First-principles data

rev-vdW-DF2 run on reaction Si(CH3)3(N(CH3)2)* → Si(CH3)2(N(CH3)2)* + CH3* on Mo(110) (remark: this method missed its lab check) finished: E_TS − E_IS, with the adsorbed reactant as initial state = 0.51 eV, transition-state energy referenced to the vapour-phase reactant = -0.61 eV
rev-vdW-DF2 run on loss of one O atom from adsorbed CHCHCCHO to the Cu(111) surface, leaving CHCHCCH* and O* (remark: this method missed its lab check) finished: E_TS − E_IS, with the adsorbed reactant as initial state = 1.95 eV
r2SCAN+rVV10 run on tetragonal (P42/nmc) ZrO2 with Y on 6.25% of the cation sites and compensating vacancies on 1.56% of the O sites, clamped to the polar phase's (001) plane at +2% biaxial strain, in its own lowest orientation, one quasi-random Zr30Y2O63 cell (remark: the tetragonal cell is distorted, and is tetragonal only on average) finished: ρ = 5.740 g cm⁻³, effective polar phonon wavenumber = 226 1/cm
transition-state theory on optB88-vdW//r2SCAN+rVV10 run on clean (110) surface of tungsten, HfCl4 adsorbed on a full inhibitor layer of hexanethiol (bound by HexSH → C6H13S* + ½ H2; 6.1 per nm²), lateral cell area 1.48 nm², under 10 Pa of gas (remark: not checked against measurements; with estimated vibrations) finished: common logarithm of the fraction of sites occupied by the intact molecule at equilibrium at 250 °C, disregarding reactions = -10.2
DFT-HSE06 run on monoclinic zirconia (#14), substitutional N on the O site (N_{O}), charge +2, spin 1/2, on the O site with 3 Zr at a mean 2.09 Å, about C1 symmetry, nucleus: O with 1 N at 1.38 Å and 3 Zr at 2.29 to 2.30 Å, 1.38 Å from the atom with the most spin finished: smallest-magnitude principal value of the ¹⁷O hyperfine tensor = 8.04 MHz, oxygen-17 hyperfine interaction tensor eigenvalue with the middle absolute value = 11.8 MHz, principal component of A(¹⁷O) with the largest absolute value = -59.7 MHz, A_iso^core(¹⁷O) = 17.3 MHz
r2SCAN+rVV10 run on AlMe3 adsorbed on AlN(0001), with three F for every four top Al atoms, intact molecule, surface coverage 1.00 nm^-2 (remark: the slab has an unscreened polarization field; a bond of the surface opens) finished: net Bader charge of the adsorbate = 0.18 e, adsorbate-induced shift of the vacuum level = 0.26 eV
DFT-r2SCAN run on Cl substituting for Si at the Σ9 (221)[1-10] symmetric tilt grain boundary in fluorite CoSi2, one solute atom per 1.27 nm² (remark: not checked against measurements) finished: effect of solute on work of separation, per solute atom, Rice-Wang (positive = cohesion-enhancing, negative = embrittling), ground-state solute site on either fracture surface = -2.71 eV, W_sep(segregated) − W_sep(clean), solute at the lowest-energy site on either fracture surface = -0.34 J/m2, free surface segregation energy E_seg (bulk CoSi2 substitutional reference, solute in its lowest-energy site on either fracture surface, exothermic negative) = -3.82 eV
DFT-r2SCAN run on a-InGaZnO (In:Ga:Zn = 4:1:1), In atom (bonded to 5 O; 3.16 Å from the defect) at interstitial H (charge -1; as a hydroxyl; nearest metals Ga at 2.5 Å, Zn at 2.7 Å, In at 2.7 Å, Zn at 3.1 Å and In at 3.2 Å) (remark: not checked against measurements; a learned potential made the glass; it may ionize in a larger cell; metals trap two of the electrons, and in HSE06 such forms are almost never as stable as charge +1; without the cell's charged background, about 0.2 eV higher per unit of positive charge; with the core hole its sign may differ) finished: In 1s BE shift (initial state only) vs. mean In BE of the defect-free film = -0.11 eV, In 1s BE shift (initial state only, same atom, defective minus pristine) = 0.07 eV
HISS run on substitutional chlorine impurity (Cl_O) in amorphous In-Ga-Zn-O of composition In:Ga:Zn = 10:1:1, site-averaged, Fermi level at the conduction band minimum (n-type limit), ½Cl2 and ½O2 references (remark: a learned potential made the glass; not checked against measurements; the sites that gave a value needn't be typical; some sites trap no further electrons; some of its traps are shallow in r2SCAN, and may ionise in a larger cell) finished: energy of formation for charge state -1 = 2.81 eV
HSE06 on r2SCAN geometries run on amorphous indium gallium oxide with an atomic In:Ga ratio of 3:1, O atom (bonded to 2 In and 2 Ga; 3.00 Å from the defect) at an O vacancy (charge +2; the missing O was bonded to 2 In and 1 Ga; nearest metals In at 2.1 Å, Ga at 2.4 Å, In at 2.8 Å, In at 3.1 Å and In at 3.5 Å) (remark: such values missed their lab check; a learned potential made the glass; includes a lasting rearrangement of the glass) finished: ¹⁷O NMR quadrupolar coupling parameter C_Q = 2.68 MHz
RPBE on r2SCAN geometries run on tantalum hemicarbide (#164), Ta vacancy hopping, self-diffusion, element-rich limits from the pure elements or the onset of spontaneous vacancy formation, other compounds neglected (remark: the same calculation in r2SCAN missed its lab check; diffusion in real samples may be far faster) finished: diffusion activation energy at the equilibrium vacancy concentration under Ta-rich conditions = 8.17 eV, diffusion activation energy at the equilibrium vacancy concentration under C-rich conditions = 7.18 eV
scalar-relativistic MP2 run on neon–cobalt neutral-atom pair in isolation, lowest-energy electronic solution found, head-on encounter, energy as E_CM (remark: not checked against measurements) finished: r_min(E = 10 eV) = 1.312 Å, r_min(E = 30 eV) = 1.075 Å, r_min(E = 100 eV) = 0.819 Å, r_min(E = 300 eV) = 0.594 Å, r_min(E = 1000 eV) = 0.4059 Å, r_min(E = 3000 eV) = 0.2613 Å
B3LYP-D4/C-PCM run on first intermediate in the aqueous cleavage of the B-O bond of B(OH)2-OSi(OH)3 (a cluster model of borosilicate glass) by NH3, 3 further explicit waters, etchant at 1 mol/L, associative path; at this point: adduct finished: B–O distance to the leaving group = 1.450 Å, B-N bond length (entering group) = 1.624 Å, entering group–reaction centre–leaving group bond angle = 107 °
rev-vdW-DF2 run on copper cluster (n = 6) on a bare InP(110) substrate, lowest-energy geometry found, no chemical reaction with the support (remark: the same calculation in r2SCAN+rVV10 missed its lab check; an atom lies within the surface; may include a change of the surface itself; includes the cost of raising sunken adatoms to the surface; rests on an intact structure that is metastable against reacting with the surface) finished: per-atom dissociation energy of the supported cluster into isolated adatoms = 0.56 eV, E_detach (one atom to an isolated adatom) = 0.68 eV
DFT-r2SCAN run on Si(001)/Si4O5N2 interface, Si dangling bond (backed by three Si, a model of the Pb1 centre) with added SH near the interface, in the silicon, 1.1 Å away from interface 2 (remark: one site in one model; one charge is only metastable; a lower structure may be missing; the same calculation in HSE06 missed its lab check) finished: energy of the +1/0 charge transition level above the valence-band maximum of silicon = -0.32 eV
DD-PBE0 on HSE06 geometries run on α-quartz silica (#154), Mg-B pair (Mg_{Si}–B_{Si}), charge 0, spin 1/2, about C1 symmetry, nucleus: Mg with 4 O at 1.82 to 2.25 Å, part of the defect, 2.12 Å from the atom with the most spin finished: ²⁵Mg nuclear quadrupole coupling constant = -25.3 MHz, spin density integrated over the atom's Voronoi cell = -0.003 electrons